Task: estimate the DFT (PBEsol) result for the ruthenium impurity atom on the (111) facet of Ir (Fm-3m) (stepped (332) slab, no reconstruction, step type: B (close-packed, triangular microfacet), terrace width: 12.5 Å, coverage: 1 Ru per 8.1 Å of step, adatom site: terrace hcp).
Answer: height h above the ideal (unrelaxed) terrace 1.64 Å and shortest Ru-Ir interatomic distance 2.38 Å

Task: estimate the ωB97M-V/SMD//B3LYP-D4 result for the Si-O bond-breaking step in wet etching of low-k SiCOH (modeled by the Si(CH3)(OH)2-OSiH3 cluster) by HF in water (associative pathway, 6 additional explicit waters, etchant concentration 1 mol/L) (remark: this method missed its lab check).
Answer: gas-phase electronic contribution to ΔG‡ at 25 °C -27.5 kJ mol⁻¹, continuum solvation component of the Gibbs free energy barrier at 25 °C 16.3 kJ mol⁻¹, ZPE part of the Gibbs barrier (25 °C) 15.2 kJ mol⁻¹, thermal enthalpy component of the free energy barrier at 25 °C -3.6 kJ mol⁻¹ and −TΔS‡ at 25 °C 61.9 kJ mol⁻¹